{"compound": "*CoCl2 + *SiH3 → *CoCl + *SiH3Cl on the mixed Co/Si-terminated CoSi2(110) surface", "method": "rev-vdW-DF2", "remark": "further bonds break past the saddle", "Co-Cl bond length in the transition state (breaking bond) [Å]": 4.35, "Cl···Si distance in the TS geometry (bond making) [Å]": 2.62, "imaginary frequency of the transition state (magnitude, rigid slab) [cm⁻¹]": 22, "q_ads(TS), net Bader charge [e]": -1.00, "ZPE correction to the forward barrier [eV]": -0.03}